Compound  Symmetry  System  Functional  Remark  Mean electron mass [electron masses]
strontium lead oxide Sr3PbO4  Pm-3m  -  TASK  -  0.38
AlGaSrTe2S2  Pnc2  -  r2SCAN  -  0.37
NbAu3Se2STe  Cm  -  LDA  -  0.26
potassium magnesium zinc fluoride K2MgZnF6  Fm-3m  -  r2SCAN  -  0.53
B2NP  P-4m2  (001) biaxial strain, ε = +2.4%  GFN1-xTB (tight binding)  -  0.82
Zn2HgCd3Te5Se  Cm  -  HSEsol  -  0.09
YAlF6  Fm-3m  -  r2SCAN+rVV10  -  0.62
Ge2BiSbTe5  Cm  -  vdW-DF2  doubtful  0.27